Calculations on the (110) surface of VRu2Ga (Fm-3m) (8.4 Å film) with DFT (PBEsol) yield a surface formation energy of 2.7 J m-2.

Calculations on the (11-20) surface of Sc4Au2AgGa (R-3m) (9.5 Å film) with PET-OMat-S (machine-learned potential) yield a surface formation energy of 1.0 J m-2.

With r2SCAN meta-GGA, we obtain for the Ta2TiSiC4(11-20) surface (P3m1, No. 156) (6.5 Å thick film) a mean nearest-neighbour distance of 1.933 Å, a film thickness measured between the outermost atomic centers of 5.101 Å and a minimum nearest-neighbour distance of 1.794 Å.

With r2SCAN meta-GGA, we obtain for tavorite LiPVO4F (remark: doubtful) a computed widest gap in the density of states around E_F of 1.786 eV.

Calculations on the (100) surface of RbBaBr3 (Pmmn) (9.8 Å film) with r²SCAN+rVV10 yield a surface formation energy of 0.3 J m-2.

Calculations on a (110)-oriented slab of MnCoPtGa (t ≈ 8 Å, outermost Co atoms replaced with Ir) with DFT (PBEsol) yield a mean nearest-neighbour distance of 2.543 Å, a thickness between the outermost atoms of 6.839 Å and a nearest-neighbour distance from a substitution site to the rest of the slab of 2.512 Å.

With r2SCAN meta-GGA, we obtain for zincblende indium monoantimonide (F-43m, No. 216) a bulk modulus of 43 GPa. Experimentally, InSb (F-43m) has a bulk modulus of 47 GPa (zincblende).

With PET-MAD-S 1.6 (machine-learned potential), we obtain for Sb2Ga2STe3Se2 (Cm, No. 8) (remark: doubtful: it includes the strain energy of another functional's geometry) an E_form of -0.3 eV per atom.

With r2SCAN meta-GGA, we obtain for the (110) surface of MgScRhZn (F-43m) (6.8 Å film) a work function φ of 4.0 eV.

Calculations on substitutional cadmium on the iron site in tetragonal iron hemiboride (1 in every 16 substituted) with r2SCAN meta-GGA yield a DOS within ~0.4 eV of E_F of 0.438 states/eV per atom, a spin polarization near the Fermi level of -43.81 %, a net μ_spin per cell of 34.4 μB and a maximum site-projected spin moment of 2.616 μB.

Calculations on a two-dimensional structure of Ge2SnF8 (C2/m, No. 12) (3L) with vdW-DF3-opt2 yield an ionisation energy of 7.3 eV.

Calculations on a (110) film of Ir5CoAl4 (about 8 Å thick) with DFT (PBEsol) yield an a-axis lattice constant of 4.205 Å, a b of 14.94 Å, a mean nearest-neighbour distance of 2.525 Å and a thickness between the outermost atoms of 6.649 Å.

Calculations on substitutional silicon on the germanium site in LaTaGe (P4/nmm, No. 129) (1 in every 8 substituted) with r²SCAN+SOC (remark: doubtful: it includes the strain energy of another functional's geometry) yield a ΔE_sub of 0.1 eV.

Calculations on InAsS3 (Immm, No. 71) with SevenNet-l3i5 (machine-learned potential) yield an E_form of 0.0 eV per atom.

With r2SCAN meta-GGA, we obtain for a neutral Sn-on-Ge antisite (4-fold site) in La2Zn4SnGe3 (P-4m2) (30-atom cell) an average outward breathing displacement of the defect's nearest neighbours of 0.116 Å and a largest host-atom relaxation distance of 0.117 Å.

Calculations on the MoCo8(001) surface (I4/mmm, No. 139) (5.2 Å thick film) with BEEF-vdW (remark: doubtful) yield a DOS within ~0.2 eV of E_F of 1.629 states/eV per atom, a spin polarization near the Fermi level of -69.54 % and a maximum site-projected spin moment of 1.691 μB.

Calculations on substitutional mercury on the aluminum site in L21 VNi2Al (1 in every 8 substituted) with r²SCAN+SOC yield a ΔE_sub of 1.7 eV.

With DFT (PBEsol), we obtain for Cu2HgGeS2Se2 (Fmm2, No. 42) a V/N of 21 Å³/atom.

Calculations on InGaAl2O6 (C2/c, No. 15) with r2SCAN meta-GGA yield an effective mass of electrons of 0.35 m_0.

Calculations on a two-dimensional structure of chromium disulfide (R3m, No. 160) (1 ML) with r²SCAN+D3(BJ) yield an ionisation energy of 6.0 eV.

With TASK, we obtain for the (100) surface of SrPd2InSn (P4/nmm) (4.7 Å film) a DOS within ~0.2 eV of E_F of 0.553 states/eV per atom.

With optPBE-vdW, we obtain for Hf2NbTe2 (I4/mmm, No. 139) a DOS within ~0.4 eV of E_F of 0.524 states/eV per atom.

With r2SCAN meta-GGA, we obtain for substitutional selenium on the arsenic site (next to 4 Al) in Ga3Al2As3Sb2 (C2, No. 5) (1 in every 9 substituted) (remark: doubtful) a ΔE_sub of 0.5 eV.

Calculations on Ta2NbWCo2 (Fmm2) with r2SCAN meta-GGA yield a V/N of 15 Å³/atom.

With GAM, we obtain for the CsKO(001) surface (C2/m, No. 12) (6.8 Å thick film) (remark: doubtful: it includes the strain energy of another functional's geometry) a surface formation energy of 0.1 J m-2.

With r²SCAN+rVV10, we obtain for the ZnIr2Sn2(10-11) surface (P-3m1, No. 164) (12.4 Å thick film) a DOS within ~0.2 eV of E_F of 0.404 states/eV per atom.

With r2SCAN meta-GGA, we obtain for the zinc metagermanate ilmenite(10-11) surface (4.1 Å thick film) a surface formation energy of 0.9 J m-2.

With HSE06 hybrid DFT, we obtain for CaBi2O4 (C2/m, No. 12) a computed band-gap energy of 3.0 eV.

Calculations on TiTa4Mo (P-1, No. 2) with DFT-LDA yield a DOS within ~0.4 eV of E_F of 1.181 states/eV per atom.

With r2SCAN meta-GGA, we obtain for the CaAuGa(100) surface (Imm2, No. 44) (9.0 Å thick film) a work function φ of 3.6 eV.

With r2SCAN meta-GGA, we obtain for Al2Ga3N3As2 (C2, No. 5) an effective mass of electrons of 0.14 m_0.

With vdW-DF-cx, we obtain for Nb substituting for Ta (site 1 of 3) in a sheet of Ta5S8 (1 in 10) a computed ε(lowest unoccupied) − ε(highest occupied) of 0.000 eV.